Computed values

a solute Mn atom at the [1-10] symmetric tilt CSL boundary Σ19(331) in FCC Cu (Cu-site substitution, d = 3.5 Å from the GB plane, GB area per solute 1.11 nm²) was studied in r2SCAN (remark: this method missed its lab check), where its energy change on moving the solute from a substitutional site in bulk Cu to the segregation site equals 0.06 eV.